Relaxed structures from a DFT study of gaseous SbH2(NHtBu); name: (tert-butylamido)dihydridoantimony

They can include metastable forms and fragments. An ion may have rearranged or come apart. Learned potentials proposed many of the starting structures.

The neutral form of SbH2(NHtBu) (4 C, 12 H, 1 N and 1 Sb atoms, singlet), relaxed in ωB97X-D3(BJ):
18
pbc="F F F"
Sb 2.131 1.511 1.128
H 2.936 0.192 0.383
H 1.862 0.589 2.536
C 0.353 -0.429 -1.445
C -0.312 0.03 -0.138
C -1.801 0.308 -0.388
C -0.169 -1.054 0.932
N 0.282 1.285 0.36
H 1.429 -0.609 -1.293
H 0.241 0.341 -2.227
H -0.098 -1.362 -1.819
H -2.311 -0.589 -0.775
H -2.294 0.622 0.545
H -1.927 1.113 -1.131
H 0.887 -1.316 1.101
H -0.596 -0.712 1.886
H -0.694 -1.97 0.619
H 0.081 2.048 -0.274

The cation of SbH2(NHtBu) (4 C, 12 H, 1 N and 1 Sb atoms, charge +1, doublet), relaxed in ωB97X-D3(BJ):
18
pbc="F F F"
Sb 2.083 0.529 1.856
H 1.588 -0.955 2.506
H 3.55 -0.052 1.236
C -0.69 1.368 -0.898
C -0.267 0.032 -0.24
C -1.029 -0.213 1.057
C -0.445 -1.131 -1.237
N 1.16 0.142 0.031
H -0.545 2.213 -0.209
H -0.128 1.558 -1.825
H -1.758 1.304 -1.153
H -2.106 -0.271 0.847
H -0.887 0.615 1.773
H -0.729 -1.16 1.529
H -0.117 -2.084 -0.796
H -1.511 -1.214 -1.493
H 0.115 -0.953 -2.168
H 1.716 0.271 -0.817

The anion of SbH2(NHtBu) (4 C, 12 H, 1 N and 1 Sb atoms, charge -1, doublet), relaxed in ωB97X-D3(BJ):
18
pbc="F F F"
Sb 2.239 1.835 0.892
H 3.915 1.308 0.442
H 2.179 0.393 1.814
C 0.469 -0.632 -1.169
C -0.43 -0.004 -0.081
C -1.861 0.117 -0.644
C -0.463 -0.936 1.14
N 0.032 1.312 0.358
H 1.497 -0.744 -0.789
H 0.515 0.027 -2.052
H 0.097 -1.624 -1.492
H -2.271 -0.867 -0.943
H -2.525 0.563 0.114
H -1.87 0.773 -1.532
H 0.544 -1.03 1.572
H -1.122 -0.511 1.914
H -0.829 -1.943 0.869
H -0.115 1.961 -0.415

The neutral form of SbH(NHtBu) (4 C, 11 H, 1 N and 1 Sb atoms, doublet), relaxed in ωB97X-D3(BJ):
17
pbc="F F F"
Sb 0.207 -2.723 0.993
H -0.372 -3.869 -0.137
C 1.309 0.413 -0.717
C -0.043 0.182 -0.021
C 0.074 0.524 1.467
C -1.12 1.063 -0.668
N -0.465 -1.217 -0.155
H 1.24 0.159 -1.787
H 2.085 -0.226 -0.266
H 1.631 1.464 -0.634
H 0.321 1.589 1.599
H 0.875 -0.059 1.953
H -0.873 0.315 1.989
H -2.089 0.915 -0.168
H -1.241 0.807 -1.734
H -0.849 2.129 -0.606
H -0.689 -1.465 -1.109

The cation of SbH(NHtBu) (4 C, 11 H, 1 N and 1 Sb atoms, charge +1, singlet), relaxed in ωB97X-D3(BJ):
17
pbc="F F F"
Sb -0.417 -2.623 1.064
H -0.693 -3.792 -0.147
C 1.341 0.537 -0.752
C 0.034 0.194 -0.025
C 0.161 0.434 1.475
C -1.144 0.982 -0.614
N -0.238 -1.248 -0.257
H 1.263 0.326 -1.83
H 2.185 -0.037 -0.341
H 1.56 1.608 -0.635
H 0.361 1.497 1.667
H 0.999 -0.136 1.912
H -0.771 0.18 2.011
H -2.085 0.728 -0.104
H -1.26 0.778 -1.69
H -0.964 2.061 -0.494
H -0.332 -1.487 -1.24

The anion of SbH(NHtBu) (4 C, 11 H, 1 N and 1 Sb atoms, charge -1, singlet), relaxed in ωB97X-D3(BJ):
17
pbc="F F F"
Sb -0.178 0.733 2.93
H -0.488 -0.964 3.162
C 0.076 -1.375 0.043
C -0.031 0.147 -0.17
C -0.784 0.415 -1.485
C 1.377 0.745 -0.268
N -0.755 0.824 0.911
H -0.931 -1.823 0.115
H 0.62 -1.87 -0.782
H 0.599 -1.581 0.99
H -0.268 -0.039 -2.35
H -1.804 -0.005 -1.439
H -0.87 1.501 -1.652
H 1.312 1.826 -0.477
H 1.964 0.258 -1.067
H 1.9 0.619 0.693
H -1.738 0.588 0.848
